{"compound": "cesium rubidium copper fluoride CsRbCu₄F₁₂", "space_group": "C2", "method": "r2SCAN+U+rVV10", "modulus of rigidity (G) [GPa]": 26, "Young's modulus E [GPa]": 67}
{"compound": "K₅AgO₂S", "space_group": "P4/mmm", "method": "r2SCAN+rVV10", "theoretical band gap [eV]": 1.81}
{"compound": "Y₂Ru₂Al intermetallic", "space_group": "Immm", "method": "r²SCAN", "ρ_calc [g/cm³]": 6.75, "formation energy with respect to competing phases [meV atom⁻¹]": -10, "cohesion energy [eV/atom]": 5.39, "DOS at the Fermi level [per eV per atom]": 0.68}
{"compound": "ordered In₀.₂₅Al₀.₇₅N", "space_group": "Cm", "method": "HSE06", "theoretical band gap [eV]": 3.50}